{"formula": "Co₆Ti₂B", "sg": "Fm3̄m", "case": "(111) slab, 8.4 Å film", "xc": "PBEsol", "density of states within about 0.2 eV of the Fermi energy [states/eV per atom]": 1.037, "spin polarization P close to the Fermi level [%]": -45.93, "largest single-site spin moment (m_max) [μB]": 0.734}
{"formula": "SnRhY₂", "sg": "P2₁/m", "xc": "PBEsol", "density of states within about 0.2 eV of the Fermi energy [states/eV per atom]": 0.510, "Hill shear modulus [GPa]": 29.21, "isotropic Young's modulus in the Voigt–Reuss–Hill (VRH) scheme [GPa]": 77.96, "VRH Poisson's ratio": 0.334, "longitudinal sound speed in the polycrystalline material [km s⁻¹]": 4.125, "transverse sound velocity v_t of the polycrystalline aggregate [km s⁻¹]": 2.057}